PET-OMAD-S (machine-learned potential) predicts that ScZr3O (space group Pm-3m) has a bulk modulus of 118 GPa.

MACE-MPA-0 (machine-learned potential) gives CsNaNb2O6 (space group Pm) a bulk modulus of 53 GPa.

PBEsol gives NbPdGe (space group P63mc) a bulk modulus of 180 GPa.

PET-OMAD-S (machine-learned potential) gives Y2S2Se (space group Immm) a bulk modulus of 53 GPa.

PET-OMAD-S (machine-learned potential) gives Al3Ga2Sb2As3 (space group Cm) a bulk modulus of 59 GPa.

PBEsol predicts that germanium diarsenide (space group Pa-3) has a bulk modulus of 69 GPa.

PET-OMat-S (machine-learned potential) gives Ir2As2TeSe (space group P21) a bulk modulus of 141 GPa.

MACE-MPA-0 (machine-learned potential) predicts that Ag2TeI4 (space group I4/m) has a bulk modulus of 5 GPa.

PET-OMat-S (machine-learned potential) predicts that Nb2PtAl3 (space group Cmmm) has a bulk modulus of 150 GPa.

PBEsol gives CaYTeSe (space group R3m) a bulk modulus of 60 GPa.

PET-OMat-S (machine-learned potential) gives CsLiI2 (space group Immm) a bulk modulus of 10 GPa.

r2SCAN gives PtPbF6 (space group R-3) a bulk modulus of 20 GPa.

optPBE-vdW gives RbZnP (space group P4/nmm) a bulk modulus of 26 GPa.

r2SCAN gives Eu2HfZrP4 (space group P2/m) (remark: not the ground state) a bulk modulus of 89 GPa.

PBEsol predicts that LiMgBO3 (space group P-1) has a bulk modulus of 95 GPa.

HSE06 gives Ti2CuAg3 (space group P-6m2) a bulk modulus of 117 GPa.